1. phosphorus on Si sites in the B20 CoSi(001) / N-terminated TiN(111) coincidence interface, substitutional solute on the Si sublattice at 1.7 Å from the interfacial plane, 1.15 nm² per solute, 6:15 supercell matching, rotation 0°, in-plane strain in TiN of 1.5% and -2.4%: r2SCAN meta-GGA (remark: not checked against measurements; an idealized interface, with no sites tried inside the TiN; r2SCAN probably overstates its magnetism; may not be fully relaxed; the host has moments that may be an artifact; the interface was relaxed in a higher electronic state) energy of the segregated solute minus that of the solute on a substitutional site in bulk CoSi -0.54 eV